DFT results

Formula; Space group; System; Functional; Remark; Result
vacuum-separated HfO2 (112) slab containing 8 cation planes and constructed from the tetragonal structure (space group P42/nmc); -; 3 O removed from each face of the 36 Å² slab cell with 2 F added for each one, indexed using cell edges of 3.6, 3.6 and 5.2 Å; r2SCAN+rVV10; "not checked against measurements; the film left that phase as it relaxed, and what it became depends on the search"; "⟨dM–O⟩ for surface μ_3-O 2.05 Å; mean net Bader charge of surface O coordinated to 3 metal atoms -1.29 e"
In-Zn-O in the amorphous phase (In:Zn at. ratio 1:1); -; "In atom (neighbours O at 2.09, 2.12, 2.19, 2.19 and 2.20 Å; nearest metal Zn at 3.04 Å; 2.13 Å from the defect) at an O vacancy (charge +1; the missing O was bonded to 2 In and 2 Zn; nearest metals Zn at 1.9 Å, In at 2.0 Å, In at 2.1 Å, Zn at 2.3 Å and Zn at 3.1 Å)"; LAK on r2SCAN geometries; "not checked against measurements; a learned potential made the glass; it may ionize in a larger cell; the isotropic part lacks core polarization; this form is never the stable one in HSE06"; "¹¹⁵In isotropic hyperfine coupling constant 330 MHz; ¹¹⁵In hyperfine interaction along the principal axis of weakest coupling 302 MHz; intermediate-magnitude principal value of the ¹¹⁵In hyperfine tensor 304 MHz; principal value of A(¹¹⁵In) with the largest magnitude 385 MHz"
one Br atom on free-standing monolayer h-BN with a four-atom hole (one N and its three neighbours) whose 6 rim atoms are replaced by O; -; -; rev-vdW-DF2 on r2SCAN+rVV10 geometries; "barely checked against measurements; a site away from the opening is lower"; "atomic binding energy at the strongest binding site (free-atom reference, exothermic positive) 0.34 eV; energy relative to ½ Br2 (at its deepest site) 0.89 eV; energy relative to an adatom on the pristine sheet (at its deepest site) 0.24 eV"
Mo(110) surface with a 1/2 ML (2×1) oxygen overlayer in threefold sites; -; "W atom (in F5W; bonded to 5 F, and to 2 O of the surface) of the adsorbed product of the step WF6 → WF5* + F*, surface concentration Γ = 0.89 nm⁻²"; r2SCAN on r2SCAN+rVV10 geometries; the product may have lower forms; "ground-state Bader charge of W 2.93 e; Bader charge of W with the core hole (hole charge included) 2.56 e; Bader electron gain ΔN of the adsorbate in response to core ionization (overestimates the transferred charge) 1.20"
amorphous In-Ga-Zn-O (In:Ga:Zn = 1:3:2); -; "Ga atom (bonded to 5 O; 3.73 Å from the defect) at an O vacancy holding one H (charge +1; as H on metal; the missing O was bonded to 2 In, 1 Ga and 1 Zn; nearest metals In at 2.1 Å, In at 2.2 Å, Ga at 2.2 Å, Zn at 2.6 Å and Zn at 3.6 Å)"; DFT-r2SCAN; "such values missed their lab check; a learned potential made the glass"; "⁷¹Ga quadrupole coupling constant (C_Q) 16.8 MHz; η (EFG) 0.57"
cubic metallic silver; Fm-3m, no. 225; freestanding (111) thin film (t = 0.24 nm), 1 monolayer, 300 K, transport along [10-1]; PBEsol on rescaled r2SCAN geometries; not checked against measurements; "width-normalized ballistic conductance at ΔEF = -0.2 eV 3.00 G₀/nm; width-normalized ballistic conductance at ΔEF = -0.1 eV 3.04 G₀/nm; width-normalized ballistic conductance at ΔEF = +0.1 eV 3.12 G₀/nm; width-normalized ballistic conductance at ΔEF = +0.2 eV 3.16 G₀/nm"
tetragonal Ni12P5; -; r2SCAN-optimized geometry; PBEsol + Boltzmann transport with a constant mean free path; not checked against measurements; "transverse ordinary magnetoresistance Δρ/ρ0 (three-axis mean, B × mean free path = 100 T·nm) 3.0 %; transverse ordinary magnetoresistance Δρ/ρ0 (three-axis mean, B × mean free path = 1000 T·nm) 66 %; three-axis-averaged longitudinal orbital magnetoresistance at Bλ = 100 T·nm 1.3 %; three-axis-averaged longitudinal orbital magnetoresistance at Bλ = 1000 T·nm 20 %"
Al(CH3CH(CH2)CH3)(hfac) adsorbed on Al-terminated θ-CuAl2(001); -; hfac: hexafluoroacetylacetonate; rev-vdW-DF2; -; "adsorption-induced work function change at a coverage of one adsorbate per 1.83 nm² 0.18 eV; wavenumber of the stiffest harmonic adsorbate mode 3091 cm-1"
wurtzite-type GaN doped with beryllium on 4.17% of the cation sites and oxygen on 4.17% of the anion sites; -; cell and ions relaxed to zero stress, single Ga46Be2N46O2 SQS cell; DFT-r2SCAN; the same calculation in HSE06 missed its lab check; calculated electronic band gap (counting any defect levels) 2.42 eV
a-TiO2 (OH coverage 4.1 nm⁻²) after Ru(dmbd)(CO)3(g) → Ru(dmbd)(CO)2(ads) + CO(g); -; H2 adsorbed, surface cell area 1.46 nm², p = 10 Pa; transition-state theory on HSE06-D3(BJ)//r2SCAN+rVV10; "not checked against measurements; one patch of a glass that a learned potential made"; log10 θeq of the intact molecule at 250 °C, neglecting reactions -6.5
a-In-Ga-Zn-O (In:Ga:Zn = 1:3:6) containing an H_i defect; -; -; DFT-HSE06; "a learned potential made the glass; not checked against measurements; the RPA puts such levels lower in energy; some of its traps are shallow in r2SCAN, and may ionise in a larger cell"; "spread (1σ) of the +1/-1 defect transition level over sites 0.21 eV; spread (1σ) of the +1/-1 defect transition level over sites, once any downhill hop has occurred in each charge state 0.21 eV"
cation-codoped polar orthorhombic HfO2 containing In (12.5% of cation sites) and Nb (12.5% of cation sites); -; no applied stress, random alloy modelled by one Hf24In4Nb4O64 SQS, single-domain, axis convention: 1 the longest axis, 3 parallel to P on the fluorite-referenced branch; DFT (LDA); not checked against measurements; "elastic stiffness constant C11 378 GPa; elastic stiffness constant C22 394 GPa; elastic stiffness constant C33 379 GPa; elastic stiffness constant C23 136 GPa; elastic stiffness constant C13 116 GPa; elastic stiffness constant C12 155 GPa"
a single Cl adatom on Cu(111); -; -; r2SCAN+rVV10; -; "nearest-neighbor Cu distance at the lowest-energy site 2.36 Å; height above the topmost atom of the clean surface at the most stable adsorption site 1.88 Å; Bader charge at the lowest-energy site -0.55 e; abs(ms) of the adatom from Hirshfeld partitioning, lowest-energy adsorption site 0.00 μB; energy in the hcp hollow less that in the fcc hollow 0.002 eV"
Zr adatom on a free-standing 1T-PtSe2 monolayer containing a single top-layer Se vacancy; -; -; RPBE on r2SCAN+rVV10 geometries; "not checked against measurements; may not be converged; assumes that the spin changes freely; leaving the opening costs more"; "through-layer migration barrier for an atom landing on the upper face, relative to its landing site 2.91 eV; crossing barrier from the lower face to the upper face, with the landed adatom as initial state 0.14 eV"
gas-phase dissociative electron attachment e⁻ + Zr(NMe2)(OH) → Zr(OH)⁻ + NMe2; -; -; r2SCAN-D4//ωB97X-D3(BJ); "not checked against measurements; a ground state's spin is unsure"; thermodynamic energy threshold E_thr at 0 K 3.12 eV
CH3C(CH)CHC(CH3)CH2O(ads) → CH3C(C)CHC(CH3)CH2O(ads) + H(ads) on the Ru(10-11) surface; -; -; r2SCAN+rVV10//rev-vdW-DF2; not checked against measurements; ΔE_rxn (species adsorbed separately) -0.56 eV
cubic elemental rhodium; Fm-3m, no. 225; compressive loading in the [111] direction, uniaxial stress state; DFT-r2SCAN; "not checked against measurements; run without spin, though a magnetic state lies lower at the highest stress; approximate; only a few wavevectors were tested"; "ideal strength (true stress, limited by phonon instability) 62.1 GPa; compressive engineering strain at first instability 10.7 %"
m-ZrO2(-111), initially bare, θ(HCl) = 5.3 nm⁻²; -; surface area of 1.33 nm² per cell; r2SCAN+rVV10; a rebuilt layer, which a real surface needn't reach; "mean Bader charge before modification of surface O bonded to 1 H of the added atoms -1.31 e; mean net atomic charge (Bader) after modification, surface O with 1 added H neighbours -1.33 e; dbb(O–Zr), mean over intact back bonds, before modification, surface O bonded to 1 added H 2.154 Å; mean bond distance from surface O carrying 1 added H to its back-bonded Zr neighbours, intact bonds, after modification 2.237 Å"
amorphous Si2N2O; -; reaction Si-O + H2O → Si-OH + H-O of one molecule with one Si-O bond, mean over 3 typical bonds; PBE0-D3(BJ) on r2SCAN+rVV10 geometries; "barely checked against measurements; a learned potential made the glass; probably about 0.2 eV too low, to judge by coupled cluster on molecules; at some sites the attacked bond doesn't fully break; at some sites it includes the molecule's move from another atom, where it may react more easily"; activation energy Ea from the lowest-energy pre-reaction state at the bond 2.41 eV
α-cristobalite SiO2(101) with 4.9 single silanols per nm²; -; "reaction O-SiMe2(NMe2)* + O3 → O-SiMe2(NMeCH2-OOOH)* (oxidant's insertion; following O-H* + SiMe2(NMe2)2 → O-SiMe2(NMe2)* + HNMe2; the grafted Si is bonded to one O of the surface), 1.63 nm² cell"; transition-state theory on rev-vdW-DF2//r2SCAN+rVV10; "not checked against measurements; a lower path may exist; one determinant describes ozone poorly"; "log10 of the number of barrier crossings per second per free site from the gas at 1 Torr, 300 °C 4.5; log10 of the number of barrier crossings per second per free site from the gas at 1 Torr, 400 °C 4.1"
TiF4* + AlCl3* -> AlCl3F* + TiF3* on γ-TiAl(110) with Al termination; -; -; rev-vdW-DF2; this method missed its lab check; E_act vs. separately adsorbed reactants 0.86 eV
amorphous In-Ga-Zn-O (In:Ga:Zn = 1:1:4); -; "H atom (neighbours Zn at 1.63 Å (which has 3 O), Zn at 1.95 Å (3 O); nearest O at 2.60 and 2.63 Å) at an O vacancy holding two H (charge 0; as two H on metals; the missing O was bonded to 1 In and 3 Zn; nearest metals Zn at 1.9 Å, Zn at 2.1 Å, Zn at 2.3 Å, In at 2.6 Å and Zn at 3.1 Å)"; HSE06 on r2SCAN geometries; "such values missed their lab check, which had only other elements; a learned potential made the glass"; "²H C_Q 0.047 MHz; η (EFG) 0.54"
pristine GaN (10-10) facet; -; "Cl atom (in ClMoO2; bonded to Mo, and to Ga of the surface) of the adsorbed product of the step MoO2Cl2 → MoO2Cl* + Cl*, surface concentration Γ = 1.01 nm⁻²"; r2SCAN ΔSCF on r2SCAN+rVV10 geometries; "its lab check passed, but had no case like this; the product may have lower forms"; EB(Cl 2p3/2) (adsorbate-free surface E_vac = 0, calibrated to one experimental line) 204.01 eV
4H-carborundum; -; C monovacancy neighboring Ti incorporated on the Si sublattice, hk configuration, C(h) and Si(k) sites, total magnetic moment 0 μ_B for q = +2 and 1 μ_B for q = +1; DFT-HSE06; such barriers missed their lab check, and real ones can be far lower; "Marcus-theory energy barrier to electron capture, initial charge +2 1.90 eV; classical hole capture barrier at charge +1 from the configuration coordinate diagram 0.11 eV; hole capture barrier from Marcus theory (initial charge state +1) 0.11 eV"
the gas-phase reaction Si(NCO)4 + HF → SiF(NCO)3 + HNCO; -; -; ωB97M-V//PBE0-D3(BJ); not checked against measurements; "reaction enthalpy change, ΔH_rxn (298 K) -51.5 kJ/mol; Gibbs energy change on reaction at 298 K and 1 bar -63 kJ/mol; Gibbs energy change on reaction at 500 K and 1 bar -72 kJ/mol; Gibbs energy change on reaction at 700 K and 1 bar -81 kJ/mol"
gas-phase ion-pair formation e⁻ + SiMe2(OEt)2 → SiMe(OEt)2⁺ + CH3⁻ + e⁻; -; -; ωB97M-V//ωB97X-D3(BJ); not checked against measurements; thermodynamic energy threshold E_thr at 0 K 9.72 eV
gas-phase reaction SiCl3OH → SiCl3O + H; -; -; a collision-limit estimate on PBE0-D3(BJ) with Lindemann falloff; not checked against measurements; common logarithm of an upper bound to k in s⁻¹ at 300 °C, N2 bath gas at 100 Pa -28.6
a-InGaZnO4 obtained at a quenching rate of 270 K ps⁻¹; -; O atom (bonded to 2 In and 1 Ga at 1.84 to 2.19 Å), defect-free, melt-quenched sample 3; HSE06 on r2SCAN geometries; "such values missed their lab check; a learned potential made the glass"; ¹⁷O quadrupolar coupling constant C_Q 4.35 MHz
NbC; Fm-3m; Ru migration by the vacancy mechanism, on Nb's site, paired with a vacancy of Nb; DFT-r2SCAN; this method missed its lab check; diffusion activation energy at constant vacancy concentration 4.03 eV
wurtzite aluminium nitride; P6_3mc, no. 186; As incorporated on the Al sublattice, charge -1, spin 1/2, about Cs symmetry, nucleus: Al with 4 N at 1.83 to 1.91 Å, 3.42 Å from the atom with the most spin, mean of 2 alike; DFT-HSE06; "this charge is never the stable one; the isotropic part lacks core polarization"; "smallest-magnitude principal component of A(²⁷Al) -7.97 MHz; intermediate-magnitude principal value of the ²⁷Al hyperfine tensor -8.96 MHz; aluminum-27 A-tensor principal value with the largest magnitude -9.70 MHz"
a-In-Ga-Zn-O (In:Ga:Zn = 3:1:2) containing an H_i defect; -; 168-atom model no. 7; DD-PBE0; "a learned potential made the glass; not checked against measurements"; "Ec − E(+1/-1) between the ground-state sites of the two charge states (q = -1: hydride only) -0.56 eV; EC − ε(+1/-1) with each charge state at its lowest-energy site -0.32 eV"
In-Ta co-doped Pbcn Hf0.5Zr0.5O2 (12.5 cat.% In, 12.5 cat.% Ta); -; cell and ions relaxed to zero stress, single Hf12Zr12In4Ta4O64 SQS cell; DFT-r2SCAN; not checked against measurements; energy referenced to the polar Pca21 structure -2.5 meV per formula unit